First-principles data

- TiN (100) (bare starting surface, added chlorine coverage 1.4 nm⁻²), recoil ejection of Cl from the surface, T = 0 K, cell area A = 0.71 nm², E_recoil = 4.477 eV, outward and ⊥ surface, outermost Cl bound to 1 surface Ti, single trajectory: r2SCAN molecular dynamics (remark: the fragment may still share charge with the slab where its flight was stopped) force pulling the Cl back (at 10.5 fs) 1.75 eV/Å, force pulling the Cl back (at 22.88 fs) 1.56 eV/Å, force pulling the Cl back (at 37.06 fs) 1.09 eV/Å, force pulling the Cl back (at 50.33 fs) 0.69 eV/Å, force pulling the Cl back (at 67.17 fs) 0.33 eV/Å
- Cl-terminated Si(111) (one Cl per surface Si atom), recoil ejection of Cl from the surface, kick 25° from the outward normal at a random open azimuth to the Cl atom, which has 1 Cl-Si bond to the surface and is outermost, 1.15 nm² cell at 0 K, one trajectory after a recoil of 5.496 eV: r2SCAN molecular dynamics force pulling the Cl back (at 11.62 fs) 2.79 eV/Å, force pulling the Cl back (at 23.69 fs) 2.23 eV/Å, force pulling the Cl back (at 41.23 fs) 1.51 eV/Å, force pulling the Cl back (at 63.87 fs) 0.41 eV/Å, force pulling the Cl back (at 89.97 fs) 0.12 eV/Å, force pulling the Cl back (at 117.18 fs) 0.07 eV/Å